Crystal; System; Method; d_min(Ti-Ti) in the cluster [Å]; d_min(S_surf) [Å]; net atomic charge summed over the cluster, Bader method [e]; net spin magnetization of the cluster by Hirshfeld partitioning [μB]; Energy to detach the cluster from the support with its shape held frozen (positive if bound) [eV]
adsorbed Ti cluster of size n = 6 on an isolated MoS2 monolayer with a 1/16 fraction of S vacancies in its top S plane; energetically preferred 3D or upright adsorption geometry; r2SCAN+rVV10; 2.56; 2.30; 4.54; 3.8; 13.07